Simulation summary

With PET-OMat-S (machine-learned potential), we obtain for Al$_5$NP$_3$As in No. 8 a volume of 19 Å³ per atom.
With GGA-PBE, we obtain for WReS$_2$Te$_2$ in No. 187 (remark: doubtful: it includes the strain energy of another functional's geometry) an energy of formation of -0.2 eV per atom.